First-principles data

According to r2SCAN+D3(BJ), a sheet of TeAsI (space group P21/m) (1 layer) has a ΔHf of -0.16 eV per atom.
According to r2SCAN, In3CuAl3Ge2 (space group P-62m) has a ΔHf of 0.09 eV per atom.
According to LDA, VMoSi (space group P-62m) (remark: doubtful: it includes the strain energy of another functional's geometry) has a ΔHf of -0.43 eV per atom.
According to BEEF-vdW, Rh4Co (space group R-3m) (remark: doubtful: it includes the strain energy of another functional's geometry) has a ΔHf of 0.06 eV per atom.
At the r2SCAN level, InAgCu6Ni4Sn4 (space group C2/m) shows a ΔHf of 0.01 eV per atom.
At the LDA level, BeZnSe2 (space group Pmc21) (remark: doubtful: it includes the strain energy of another functional's geometry) shows a ΔHf of -0.71 eV per atom.
At the TM level, Ag2SnS2Se (space group Cmc21) (remark: doubtful: it includes the strain energy of another functional's geometry) shows a ΔHf of -0.18 eV per atom.
According to HSE06, In6AlGa3P4As6 (space group Pm) has a ΔHf of -0.38 eV per atom.
According to r2SCAN+rVV10, laurionite-type SrHOI (remark: doubtful: it includes the strain energy of another functional's geometry) has a ΔHf of -2.17 eV per atom.
According to r2SCAN+rVV10, C15 LaCo2 (space group Fd-3m) has a ΔHf of 0.08 eV per atom.
According to LDA, TiSiO4 (space group P63mc) (remark: doubtful: it includes the strain energy of another functional's geometry) has a ΔHf of -3.19 eV per atom.
According to PBEsol, Pd7AuAl8 (space group Cm) has a ΔHf of -0.70 eV per atom.
According to HSE06, TaRh2 (space group Pnma) (remark: doubtful: it includes the strain energy of another functional's geometry) has a ΔHf of -0.79 eV per atom.
According to PBEsol, Mn6FeCo5 (space group Immm) has a ΔHf of 0.04 eV per atom.
According to PBEsol, rock-salt PuSb (remark: doubtful) has a ΔHf of -0.66 eV per atom. When it is measured, the formation enthalpy is -150 kJ/mol (298 K).
At the N12 level, La2SeS3 (space group Imm2) shows a ΔHf of -1.75 eV per atom.
According to PET-OMat-S (machine-learned potential), FeCo4Pd3Pt2 (space group Pmmm) has a ΔHf of -0.03 eV per atom.
At the MACE-MPA-0 (machine-learned potential) level, BaMnN3 (space group Cmcm) shows a ΔHf of -0.58 eV per atom.
At the HSE06 level, YIr2P2 (space group P4/nmm) (remark: doubtful: it includes the strain energy of another functional's geometry) shows a ΔHf of -1.19 eV per atom.
At the r2SCAN level, Y3Ir2RhZn3 (space group P-62m) shows a ΔHf of -0.77 eV per atom.
At the PBEsol level, SrCa2Zn8Ga (space group R-3m) shows a ΔHf of -0.27 eV per atom.
According to PBEsol, Ba3AgAu3In2 (space group Cm) has a ΔHf of -0.55 eV per atom.
At the PBEsol level, Sn3PbHgSe5 (space group Cm) shows a ΔHf of -0.39 eV per atom.
At the MACE-MPA-0 (machine-learned potential) level, SrCa3Pd4 (space group P4/mmm) shows a ΔHf of -0.64 eV per atom.